Simulation summary

When CsFe4Te4 (Cmmm) is calculated with DFT (r2SCAN), the density is 5.02 g/cm³, the energy above competing phases is 26 meV/atom, the cohesive energy is 3.52 eV/atom and the states at Fermi level is 0.09 per eV per atom.
We ran DFT (r2SCAN) on As2 Cr1 Ni1 (#164) and found that its density is 7.04 g/cm³, its energy above competing phases is 57 meV/atom, its cohesive energy is 3.76 eV/atom and its states at Fermi level is 0.67 per eV per atom.
When In2 Te5 Zn4 (#141) is calculated with r²SCAN+rVV10, the density is 5.60 g/cm³, the energy above competing phases is 62 meV/atom, the cohesive energy is 2.64 eV/atom and the states at Fermi level is 0.16 per eV per atom.
We ran DFT (r2SCAN) on Mg2 S1 Se1 (#160) and found that its density is 2.71 g/cm³, its energy above competing phases is 28 meV/atom and its cohesive energy is 3.77 eV/atom.
We ran DFT (r2SCAN) on Bi1 Rh1 Sm1 (#62) and found that its density is 11.05 g/cm³, its energy above competing phases is 5 meV/atom and its states at Fermi level is 0.55 per eV per atom.
We ran DFT (PBEsol) on LaTl2 (P63/mmc) and found that its density is 10.62 g/cm³, its energy above competing phases is 76 meV/atom and its states at Fermi level is 0.62 per eV per atom.
We ran DFT (r2SCAN) on N8 W2 Zr3 (#64) and found that its density is 7.15 g/cm³ and its cohesive energy is 6.61 eV/atom.
We ran r²SCAN+U on Mn1 O6 Pb2 Ti1 (#107) and found that its density is 8.64 g/cm³ and its energy above competing phases is 63 meV/atom.
When As4 Cd1 Hg1 (#7) is calculated with r²SCAN+rVV10, the density is 6.28 g/cm³, the energy above competing phases is 40 meV/atom and the cohesive energy is 2.41 eV/atom.
When TiNb2MoC4 (R-3m) is calculated with DFT (r2SCAN), the density is 7.29 g/cm³, the energy above competing phases is 95 meV/atom, the cohesive energy is 7.24 eV/atom and the states at Fermi level is 0.36 per eV per atom.
When Ga3Rh5O12 (C2/c) is calculated with DFT (r2SCAN), the density is 6.92 g/cm³, the energy above competing phases is 103 meV/atom and the cohesive energy is 4.74 eV/atom.
We ran DFT (r2SCAN) on Bi1 O3 Rb1 (#201) and found that its density is 6.45 g/cm³, its energy above competing phases is -55 meV/atom and its cohesive energy is 3.57 eV/atom.
When Cu2 Fe1 Ge1 S4 (#121) is calculated with r²SCAN+U, the density is 4.27 g/cm³. Measurements on it find a density of 4.25 g/cm³ (tetragonal, experimental density).
When As1 In1 Mg5 (#123) is calculated with r²SCAN+rVV10, the density is 3.34 g/cm³, the energy above competing phases is 150 meV/atom, the cohesive energy is 2.30 eV/atom and the states at Fermi level is 0.37 per eV per atom.
We ran r²SCAN+rVV10 on Ga2 Ge1 Te1 (#26) and found that its density is 5.40 g/cm³, its energy above competing phases is 16 meV/atom and its cohesive energy is 3.37 eV/atom.
When Ni1 O5 V2 (#63) is calculated with r²SCAN+U, the density is 4.02 g/cm³ and the energy above competing phases is 62 meV/atom.